{"compound": "Be-doped polar orthorhombic HfO2 (Pca2₁) with Be on 9.38% of cation sites and charge-compensating vacancies on 4.69% of O sites", "system": "stress-free, one quasi-random Hf29Be3O61 cell", "method": "PBEsol", "remark": "not checked against measurements; the polar phase is strongly distorted; a more distorted form of the stress-free polar phase is lower", "Hill bulk modulus [GPa]": 191, "Hill shear modulus [GPa]": 83}
{"compound": "polar orthorhombic (Pca21) HfO2 with Y on 6.25% of the cation sites, Gd on 6.25% of the cation sites and compensating vacancies on 3.12% of the O sites", "system": "stress-free, one quasi-random Hf28Y2Gd2O62 cell", "method": "LDA", "remark": "not checked against measurements", "Hill bulk modulus [GPa]": 219, "Hill shear modulus [GPa]": 91}
{"compound": "polar orthorhombic (Pca21) ZrO2 with S on 6.25% of the anion sites", "system": "stress-free, Zr32O60S4 cell", "method": "LDA", "remark": "not checked against measurements", "Hill bulk modulus [GPa]": 205, "Hill shear modulus [GPa]": 82}
{"compound": "C-alloyed polar Pca2₁ ZrO2 with C on 3.12% of cation sites", "system": "stress-free, one quasi-random Zr31CO64 cell", "method": "r2SCAN", "remark": "not checked against measurements", "Hill bulk modulus [GPa]": 197, "Hill shear modulus [GPa]": 98}
{"compound": "Sn-alloyed polar Pca2₁ ZrO2 with Sn on 3.12% of cation sites", "system": "stress-free, one quasi-random Zr31SnO64 cell", "method": "LDA", "remark": "not checked against measurements", "Hill bulk modulus [GPa]": 220, "Hill shear modulus [GPa]": 109}
{"compound": "Pca21-phase HfO2 containing Ce on 12.5% of the cation sites, the dopants grouped on adjacent sites", "system": "stress-free, Hf28Ce4O64 cell", "method": "HSE06", "remark": "not checked against measurements", "Hill bulk modulus [GPa]": 212, "Hill shear modulus [GPa]": 107}
{"compound": "Sc-doped polar orthorhombic Hf0.75Zr0.25O2 (Pca2₁) with Sc on 6.25% of cation sites and charge-compensating vacancies on 1.56% of O sites", "system": "stress-free, one quasi-random Hf23Zr7Sc2O63 cell", "method": "HSE06", "remark": "not checked against measurements", "Hill bulk modulus [GPa]": 214, "Hill shear modulus [GPa]": 110}
{"compound": "In-doped polar orthorhombic HfO2 (Pca2₁) with In on 18.8% of cation sites and charge-compensating vacancies on 4.69% of O sites", "system": "stress-free, one quasi-random Hf26In6O61 cell", "method": "r2SCAN", "remark": "not checked against measurements; the polar phase is strongly distorted", "Hill bulk modulus [GPa]": 199, "Hill shear modulus [GPa]": 85}